Simulation summary

- face-centered cubic Cu(111) with one adsorbed S atom in each surface cell, lateral cell area of 89 Å²: DFT (r2SCAN) mean interatomic distance of bonded Cu–S pairs linking added atoms and substrate 2.21 Å